When B on Ga's site next to Mn on Ga's site in wurtzite GaN (P63mc) (charge -1, spin 5/2, about C1 symmetry, nucleus: Mn with 4 N at 2.07 to 2.12 Å, part of the defect and with the most spin) is calculated with r2SCAN on HSE06 geometries (remark: transition-metal guests' couplings missed their lab check; the orbital term is left out, and may be large), the ⁵⁵Mn Fermi contact parameter is -71.7 MHz and the ⁵⁵Mn dipolar HFC constant (A∥ − A_iso)/2 is -0.76 MHz.